Simulation summary

According to DFT (PBEsol), TlInS2-III in P63/mmc, #194 (+1% biaxial strain parallel to (11-20)) has an E_strained − E_unstrained of 1.068 meV/atom and an average in-plane stress (tensile positive) of 0.918 GPa.